First-principles data

Crystal, Case, Method, Remark, "log10 θ_eq of the intact molecule at 250 °C, neglecting reactions"
a-SiO2 slab with 4.1 surface OH per nm², "(cyclopentadienyl)tris(dimethylamido)hafnium adsorbed on a full inhibitor layer of trimethoxy(propyl)silane (bound by Si(nPr)(OMe)3 + H* → SiC5H13O2* + CH4O; 2.8 per nm²), 1.45 nm² cell, gas at 10 Pa", transition-state theory on optB88-vdW//r2SCAN+rVV10, not checked against measurements; one patch of a glass that a learned potential made; the slab has a lower form; with estimated vibrations, -6.9